Calculated properties

Compound, Space group, System, Method, Remark, Result, observed
cubic Ni3Si, No. 221, -, DFT-LDA, -, density of states within about 0.2 eV of the Fermi energy 0.526 states/eV per atom; average v_F 1.534 10⁵ m/s; directionally averaged bare plasma frequency 1.858 eV; direction-averaged resistivity scaling figure of merit (ρ_0λ) 24.54 10⁻¹⁶ Ω m², -
monoclinic Na2O3Zr, No. 15, on the lattice of Na2TiO3, r2SCAN meta-GGA, -, ⟨d_NN⟩ 2.032 angstrom; average nearest-neighbor distance at the 5-coordinate Zr site 2.024 angstrom, -
orthorhombic GeMgSr, No. 62, -, DFT (PBEsol), -, cell volume per atom 25.1 Å³ per atom, -
ZrTiSi2, Amm2, -, r2SCAN meta-GGA, -, ρ 4.973 g/cc; ⟨d_NN⟩ 2.529 angstrom; mean separation ⟨d⟩ between zirconium and its 7 closest neighbors 2.723 angstrom; mean separation ⟨d⟩ between titanium and its 7 closest neighbors 2.713 angstrom, -
orthorhombic Cl4MgNa2, No. 65, -, r2SCAN meta-GGA, -, lowest optical phonon frequency at Γ (imaginary shown as negative) 88.88 cm-1; average ε_∞ 2.390; n_∞ (orientational average) 1.546, "Cl4MgNa2 (Pbam): refractive index = 1.579 (at 589 nm, least principal value)"
tetragonal As2Mg2Sr, No. 139, -, r2SCAN meta-GGA, -, CBM effective mass 0.27 m_e, -
rhombohedral BiInLu2O6, No. 146, -, AK13, -, CBM effective mass 1.07 m_e, -
tetragonal AgScTe2, No. 113, -, r2SCAN meta-GGA, -, compression modulus 51 GPa, -
monoclinic Se3Ta2, No. 11, +1.2% biaxial strain in the (100) plane, MACE-MPA-0 (machine-learned potential), -, cell volume per atom 20.9 Å³ per atom, -
VWRuC, P-6m2, -, r2SCAN meta-GGA, -, theoretical bandgap 0.00 eV, -
monoclinic Ir10MnRe, No. 12, -, optPBE-vdW, -, ΔH_f -0.11 eV/atom, -
monoclinic HgK2S2Se2Si, No. 5, -, DFT-LDA, -, ΔH_f -0.87 eV/atom, -
monoclinic La3S3Se2TeTl3, No. 8, -, HSE06 hybrid DFT, -, ρ 6.091 g/cc; ⟨d_NN⟩ 3.028 angstrom; lattice parameter a 7.590 angstrom; unit-cell parameter b 13.15 angstrom; c-axis lattice parameter 8.120 angstrom; β (conventional cell) 108.3 deg, -
orthorhombic CdH5KNa2, No. 71, -, r2SCAN meta-GGA, -, ΔH_f -0.15 eV/atom, -
B3 MgSe, -, -, PBEsol+D3(BJ), -, cell volume per atom 25.9 Å³ per atom, -
tetragonal Nb3Ta2Ti, No. 123, +3% uniaxial strain along [110], DFT (PBEsol), -, lowest optical phonon frequency at Γ (imaginary shown as negative) 48.44 cm-1, -
tetragonal AuGaTe2, No. 122, -, HSE06 hybrid DFT, -, theoretical bandgap 0.27 eV, -
rhombohedral F6NaRu, No. 148, -, DFT (PBEsol), doubtful: it relaxed to a cell whose proportions differ from the given one's by over 8%, theoretical bandgap 1.22 eV, -
rhombohedral CSY2, No. 160, "-2.25% biaxial strain in the (11-20) plane, other dimensions held", r2SCAN meta-GGA, -, theoretical minimum vertical band gap 0.545 eV, -
tetragonal AgCuGeTe4Zn, No. 82, +0.75% biaxial strain in the (001) plane, r2SCAN meta-GGA, -, strain perpendicular to the (001) plane -0.937 %, -
Ba7CaCd2, P1, -, r2SCAN meta-GGA, -, ρ 3.960 g/cc; ⟨d_NN⟩ 3.525 angstrom; lattice parameter a 7.917 angstrom; unit-cell parameter b 8.189 angstrom; c-axis lattice parameter 8.559 angstrom; mean separation ⟨d⟩ between calcium and its 2 closest neighbors 3.346 angstrom, -
tetragonal Ag4Al5Ni, No. 123, -, HSE06 hybrid DFT, -, density of states within about 0.2 eV of the Fermi energy 0.243 states/eV per atom, -
hexagonal Cd2MnO3, No. 186, -, HISS, not the ground state, total magnetic moment per atom 0.83 Bohr magnetons per atom, -
tetragonal GeSiSn2, No. 115, at 8 GPa, r2SCAN meta-GGA, -, relative change in volume ΔV/V_0 -9.966 %, -